DFT results

formula & method & remark & thermochemical threshold energy at 0 K [eV] \\
\hline
dissociative attachment process e + FeO(OH)2 → O + Fe(OH)2⁻ in the gas phase & PBE0-D3(BJ)//ωB97X-D3(BJ) & not checked against measurements & 1.80 \\
the gas-phase ion-pair formation e⁻ + Si(GeH3)F3 → SiF3⁻ + GeH3⁺ + e⁻ & B2GP-PLYP-D3(BJ)//ωB97X-D3(BJ) & not checked against measurements & 8.99 \\
electron-induced dipolar dissociation of gaseous Rh(SiH3)(CO) into Rh(CO)⁺ and SiH3⁻ & r2SCAN-D4//ωB97X-D3(BJ) & not checked against measurements & 9.65 \\
the gas-phase dissociative electron attachment e⁻ + AlMe2(O2CH) → AlMe(O2CH) + CH3⁻ & PBE0-D3(BJ)//ωB97X-D3(BJ) & not checked against measurements & 3.63 \\
the gas-phase dissociative ionization e⁻ + RhI(CO)3 → RhI(CO)2 + CO⁺ + 2 e⁻ & ωB97M-V//ωB97X-D3(BJ) & not checked against measurements & 15.61 \\
gas-phase ion-pair formation e⁻ + GeH3(NHtBu) → GeH3⁻ + NHtBu⁺ (rearranged) + e⁻ & ωB97M-V//ωB97X-D3(BJ) & not checked against measurements & 6.56 \\
gas-phase dissociative electron attachment e⁻ + WF5(NEt2) → WF4(NEt2)⁻ + F & ωB97M-V//ωB97X-D3(BJ) & not checked against measurements & 2.85 \\
the gas-phase dissociative ionization e⁻ + WOF4(AsH3) → WF4(AsH3) + O⁺ + 2 e⁻ & PBE0-D3(BJ)//ωB97X-D3(BJ) & not checked against measurements & 20.83 \\
dissociative electron capture by gaseous ZrCl2(NH2)2 to give ZrCl(NH2)2 + Cl⁻ & PBE0-D3(BJ)//ωB97X-D3(BJ) & not checked against measurements & 1.52 \\
dissociative electron capture by gaseous NFBr2 to give NFBr + Br⁻ & r2SCAN-D4//ωB97X-D3(BJ) & not checked against measurements & -2.26 \\
gas-phase dissociative electron attachment e⁻ + GeMe(OH) → GeMe + OH⁻ & PBE0-D3(BJ)//ωB97X-D3(BJ) & not checked against measurements & 2.69 \\
process AsOBr2(g) + e⁻ → AsOBr(g) + Br⁺(g) + 2e⁻ & r2SCAN-D4//ωB97X-D3(BJ) & not checked against measurements & 12.92 \\